First-principles data

formula; symmetry; method; computed E_gap [eV]
BeSe2Zn; P-4m2; DFT-HSE06; 3.5